Calculations on tin vanadium oxide (SnVO$_{4}$) (space group I4$_{1}$md) (start: HSE06) with spin-polarised G0W0@HSE06 (with r2SCAN+U's spin-orbit coupling added) yield a fundamental gap from one-shot GW on top of HSE06 including spin–orbit effects of 2.83 eV, an energy separation between spin-up and spin-down conduction band minima from one-shot GW on HSE06 with spin-orbit interaction of 0.00 eV and an E(lowest empty d) − E$_{CBM}$ (G₀W₀/HSE06 + SOC) of 0.00 eV.